Simulation summary

## CsH₂BrF₈ [C2/m]
r2SCAN results
electrons per atom (filled shells, Cs 5p): 6.0
band centre from the valence band top (filled shells, Cs 5p): -5.02 eV
electrons per atom (filled shells, H 1s): 0.2
band centre from the valence band top (filled shells, H 1s): -6.22 eV
electrons per atom (filled shells, Br 4p): 2.2
band centre from the valence band top (filled shells, Br 4p): -7.13 eV

## Ga₂Ni₁₃ [P1̄]
r2SCAN results
electrons per atom (filled shells, Ni 3d): 8.8
band centre from the Fermi level (filled shells, Ni 3d): -2.19 eV
electrons per atom (filled shells, Ga 4s): 1.2
band centre from the Fermi level (filled shells, Ga 4s): -7.92 eV
electrons per atom (filled shells, Ga 4p): 2.7
band centre from the Fermi level (filled shells, Ga 4p): -4.55 eV

## In₂MoHf₅ [I4/mmm]
r2SCAN results
electrons per atom (filled shells, In 5p): 2.4
band centre from the Fermi level (filled shells, In 5p): -2.58 eV

## Sc2MnGa8 [P4/mmm]
r2SCAN results
electrons per atom (filled shells, Sc 3d): 2.1
band centre from the Fermi level (filled shells, Sc 3d): -2.37 eV
electrons per atom (filled shells, Mn 3d): 5.8
band centre from the Fermi level (filled shells, Mn 3d): -2.73 eV
electrons per atom (filled shells, Ga 4s): 1.1
band centre from the Fermi level (filled shells, Ga 4s): -6.61 eV

## C10H14Cu2N4O8 [P-1]
r2SCAN+rVV10 results
electrons per atom (filled shells, N 2p): 3.3
band centre from the valence band top (filled shells, N 2p): -5.73 eV
electrons per atom (filled shells, H 1s): 0.5
band centre from the valence band top (filled shells, H 1s): -6.84 eV

## PuRb₅O₄ [P1̄]
r2SCAN+rVV10 results
electrons per atom (filled shells, Rb 4p): 5.9
band centre from the valence band top (filled shells, Rb 4p): -12.33 eV
electrons per atom (filled shells, Pu 6d): 1.4
band centre from the valence band top (filled shells, Pu 6d): -3.31 eV
electrons per atom (filled shells, Pu 5f): 4.9
band centre from the valence band top (filled shells, Pu 5f): -0.98 eV

## Ti₅Zr₅Ge₆ [Amm2]
r2SCAN results
electrons per atom (filled shells, Zr 4d): 3.1
band centre from the Fermi level (filled shells, Zr 4d): -2.00 eV
electrons per atom (filled shells, Ti 3d): 2.9
band centre from the Fermi level (filled shells, Ti 3d): -1.50 eV
electrons per atom (filled shells, Ge 4s): 1.3
band centre from the Fermi level (filled shells, Ge 4s): -9.09 eV

## InNi₆Sc₁₂ [Im3̄]
r2SCAN results
electrons per atom (filled shells, In 5p): 3.1
band centre from the Fermi level (filled shells, In 5p): -1.77 eV

## FeCu₂Ba₂O₆ [C2/m]
r2SCAN+U results
electrons per atom (filled shells, Ba 5p): 5.9
band centre from the Fermi level (filled shells, Ba 5p): -11.43 eV
electrons per atom (filled shells, Cu 3d): 9.3
band centre from the Fermi level (filled shells, Cu 3d): -3.95 eV
electrons per atom (filled shells, Fe 3d): 5.6
band centre from the Fermi level (filled shells, Fe 3d): -5.96 eV

## Ag₂IrCa₃ [Cmmm]
r2SCAN results
electrons per atom (filled shells, Ir 5d): 8.8
band centre from the Fermi level (filled shells, Ir 5d): -1.75 eV
electrons per atom (filled shells, Ag 4d): 9.9
band centre from the Fermi level (filled shells, Ag 4d): -5.11 eV

## Pd₄Ca₃Si₂ [C2/m]
r2SCAN results
electrons per atom (filled shells, Pd 4d): 9.4
band centre from the Fermi level (filled shells, Pd 4d): -3.51 eV
electrons per atom (filled shells, Si 3p): 3.3
band centre from the Fermi level (filled shells, Si 3p): -3.15 eV

## Pt₁₂MoMg₃ [P4/mmm]
r2SCAN results
electrons per atom (filled shells, Mo 4d): 5.1
band centre from the Fermi level (filled shells, Mo 4d): -3.59 eV
electrons per atom (filled shells, Pt 5d): 9.0
band centre from the Fermi level (filled shells, Pt 5d): -3.51 eV